{"compound": "BaMgO2", "space_group": "P3_121", "method": "r²SCAN", "maximum phonon frequency [cm⁻¹]": 669, "zone-center wavenumber νLO of the highest longitudinal mode [cm⁻¹]": 669, "arithmetic mean of the phonon frequencies [cm⁻¹]": 295, "Debye temperature from the first moment of the phonon density of states [K]": 566, "largest phonon band gap [cm⁻¹]": 81, "ZPE [meV per atom]": 54.9}
{"compound": "Sr2FeReO6", "space_group": "C2/m", "method": "r2SCAN+U", "remark": "has imaginary modes; may be too low, without LO-TO splitting", "maximum phonon frequency [cm⁻¹]": 729}